Simulation summary

formula	functional	density [g/cm³]	energy above competing phases [meV/atom]	cohesive energy [eV/atom]	measured
clinopyroxene magnesium metagermanate	DFT (r2SCAN)	4.43	-8	5.17	MgGeO3 (ilmenite, R-3): density = 4.97 g/cm³